First-principles data

| Compound | Case | Method | Remark | Thermochemical threshold E$_{th}$(0 K) [eV] |
|---|---|---|---|---|
| electron-induced dipolar dissociation of gaseous ZrFCl$_{2}$ into Cl⁻ and ZrFCl⁺ | - | CCSD(T)//ωB97X-D3(BJ) | not checked against measurements | 9.07 |
| process MoHF$_{2}$(g) + e⁻ → MoF$_{2}$(g) + H⁺(g) + 2e⁻ | - | CCSD(T)//ωB97X-D3(BJ) | not checked against measurements | 16.28 |
| the gas-phase dissociative ionization e⁻ + Co(acac)3 → Co(acac)2 + acac⁺ (rearranged) + 2 e⁻ | acac: acetylacetonato | r²SCAN-D4//ωB97X-D3(BJ) | not checked against measurements | 11.00 |
| gas-phase ion-pair formation e⁻ + V(O)Me3 → V(O)Me2⁻ + CH3⁺ + e⁻ | - | CCSD(T)//ωB97X-D3(BJ) | not checked against measurements; some of this molecule's thresholds have a large triples correction | 10.93 |
| gas-phase dissociative ionization e⁻ + Hf(vinyl)4 → Hf(vinyl)3 + C2H3⁺ + 2 e⁻ | - | ωB97M-V//ωB97X-D3(BJ) | not checked against measurements | 12.19 |
| gas-phase dissociative ionization e⁻ + Nb(O)Me2 → Nb(O)Me + CH3⁺ + 2 e⁻ | - | ωB97M-V//ωB97X-D3(BJ) | not checked against measurements | 12.74 |
| the gas-phase ion-pair formation e⁻ + Ru(allyl)Br(CO)2 → Ru(allyl)Br(CO)⁻ + CO⁺ + e⁻ | - | B2GP-PLYP-D3(BJ)//ωB97X-D3(BJ) | not checked against measurements | 13.56 |
| electron-impact cracking of GeHF gas to GeH⁺ + F + 2e⁻ | - | CCSD(T)//ωB97X-D3(BJ) | not checked against measurements | 13.05 |
| gas-phase dissociative electron attachment e⁻ + Si(NH2)(NMe2)3 → Si(NH2)(NMe2)2⁻ + NMe2 | - | r²SCAN-D4//ωB97X-D3(BJ) | not checked against measurements | 3.03 |
| gas-phase dissociative ionization e⁻ + WO2Me2 → WO2Me⁺ + CH3 + 2 e⁻ | - | CCSD(T)//ωB97X-D3(BJ) | not checked against measurements; some of this molecule's thresholds have a large triples correction | 12.02 |
| gas-phase dissociative electron attachment e⁻ + Si(tBu)Cl3 → Si(tBu)Cl2⁻ + Cl | - | r²SCAN-D4//ωB97X-D3(BJ) | not checked against measurements | 2.63 |
| the gas-phase dissociative electron attachment e⁻ + RhCp(C2Me2) → Rh(C2Me2)⁻ + Cp | C2Me2: 2-butyne | B2GP-PLYP-D3(BJ)//ωB97X-D3(BJ) | not checked against measurements | 3.35 |
| gas-phase dissociative electron attachment e⁻ + InMe(Me-amd) → InMe⁻ + Me-amd | Me-amd: N,N'-dimethylacetamidinato | B2GP-PLYP-D3(BJ)//ωB97X-D3(BJ) | not checked against measurements | 1.94 |
| the gas-phase dissociative ionization e⁻ + MoO2Cl2(NHMe2) → MoO2Cl(NHMe2)⁺ + Cl + 2 e⁻ | - | PBE0-D3(BJ)//ωB97X-D3(BJ) | not checked against measurements | 10.49 |
| gas-phase EI fragmentation pathway Bi(OH)$_{2}$ + e⁻ → [Bi(OH)]⁺ + OH + 2e⁻ | - | CCSD(T)//ωB97X-D3(BJ) | not checked against measurements | 10.49 |
| HfCl$_{3}$ + rearranged OCH$_{2}$CF$_{3}$⁺ + 2e⁻ channel in the electron ionization of gas-phase HfCl$_{3}$(OCH$_{2}$CF$_{3}$) | - | PBE0-D3(BJ)//ωB97X-D3(BJ) | not checked against measurements | 13.15 |
| the gas-phase dissociative electron attachment e⁻ + ZrCp2Me2 → ZrCp2Me⁻ + CH3 | - | B2GP-PLYP-D3(BJ)//ωB97X-D3(BJ) | not checked against measurements; a ground state's spin is unsure | 2.37 |
| gas-phase dissociative ionization e⁻ + MoCl(OMe) → Mo(OMe) + Cl⁺ + 2 e⁻ | - | ωB97M-V//ωB97X-D3(BJ) | not checked against measurements | 17.33 |
| the gas-phase dissociative ionization e⁻ + As(NCO)3 → As(NCO)2⁺ + NCO + 2 e⁻ | - | ωB97M-V//ωB97X-D3(BJ) | not checked against measurements | 11.28 |
| electron-induced dipolar dissociation of gaseous FeBr$_{2}$(CO)$_{4}$ into Br⁻ and FeBr(CO)$_{4}$⁺ | - | B2GP-PLYP-D3(BJ)//ωB97X-D3(BJ) | not checked against measurements; a ground state's spin is unsure | 6.98 |
| gas-phase DEA reaction MoOF$_{2}$ + e⁻ → MoOF + F⁻ | - | PBE0-D3(BJ)//ωB97X-D3(BJ) | not checked against measurements | 2.22 |
| gas-phase dissociative ionization e⁻ + RhMeF2 → RhF2⁺ + CH3 + 2 e⁻ | - | r²SCAN-D4//ωB97X-D3(BJ) | not checked against measurements | 12.58 |
| the gas-phase dissociative ionization e⁻ + ScCl2Br → ScCl2 + Br⁺ + 2 e⁻ | - | PBE0-D3(BJ)//ωB97X-D3(BJ) | not checked against measurements | 16.30 |
| gas-phase dissociative ionization e⁻ + AlMe2(SiCl3) → AlMe(SiCl3)⁺ + CH3 + 2 e⁻ | - | PBE0-D3(BJ)//ωB97X-D3(BJ) | not checked against measurements | 10.03 |